DFT results

## amorphous gallium-zinc oxide (5:1 Ga:Zn), Ga atom (with a share of the trapped electrons; neighbours O at 1.84, 1.89 and 1.93 Å; nearest metal Ga at 2.39 Å; 2.46 Å from the defect) at an O vacancy holding one H (charge -1; as H on metal; the missing O was bonded to 3 Ga; nearest metals Ga at 1.9 Å, Ga at 2.0 Å, Ga at 2.5 Å, Ga at 2.9 Å and Zn at 3.0 Å)
DFT (r2SCAN) results
remark: not checked against measurements; a learned potential made the glass; metals trap two of the electrons; includes a lasting rearrangement of the glass; without the cell's charged background, about 0.2 eV higher per unit of positive charge; with the core hole its sign may differ
Ga 1s binding energy shift in the initial-state approximation, relative to the Ga mean in the pristine film: -0.56 eV
initial-state gallium 1s core-electron binding energy minus that of the same atom without the defect: -0.31 eV